Simulation summary

| Compound | Space group | Case | Theory | Calculated E$_{gap}$ [eV] |
|---|---|---|---|---|
| monoclinic HfSnS$_{4}$ | P2$_{1}$/m, no. 11 | cell parameters taken from HfTiS$_{4}$ | PBEsol | 0.00 |